PbCdOCl2 (P21/c), electrons; HSE06 with spin–orbit coupling; highest power factor over relaxation time (with a coefficient of at least 100 microvolt per K, 300 K): 6.4 ×10¹⁰ W/(m K² s)
SmPd2Ga2 (I4/mmm); r2SCAN; resistivity at 300 K (a): 25 μΩ cm; resistivity at 300 K (c): 23 μΩ cm
hexagonal HfTa₂ intermetallic (P6₃/mmc); r2SCAN; electron phonon coupling lambda: 1.12; three lowest branches share of lambda: 21 %; superconducting temperature: 8.0 K; superconducting temperature anisotropic: 8.5 K; superconducting temperature by McMillan's formula: 7.9 K; superconducting temperature by Allen and Dynes formula: 8.4 K
rhombohedral mercury phosphide (HgP₂) (R3m); r2SCAN; powder d: 239 pm/V; largest d with pump and harmonic polarised alike: 364 pm/V; Miller ratio: 0.061 pm/V
rhombohedral strontium cobalt scandium oxide (Sr₃CoScO₆) (R3̄c), T = 300 K; r²SCAN+U; lattice thermal conductivity within one 100 nm grain (a): 4.3 W/(m K); lattice thermal conductivity within one 100 nm grain (b): 4.3 W/(m K); lattice thermal conductivity within one 100 nm grain (c): 11 W/(m K)
monoclinic vanadium telluride (V₂Te₉) (C2/c); r²SCAN+rVV10; formation energy: -0.21 eV/atom
rhombohedral Ba₂NH (R3̄m); r2SCAN; mean on site force constant (Ba): 70 N/m; mean on site force constant (N): 55 N/m; mean on site force constant (H): 19 N/m
orthorhombic BaAsF (Cmcm), negative charge carriers (e⁻); HSE06 with spin–orbit coupling; highest power factor over relaxation time (300 K): 1.1 ×10¹⁰ W/(m K² s); highest power factor over relaxation time (600 K): 7.5e-07 ×10¹⁰ W/(m K² s)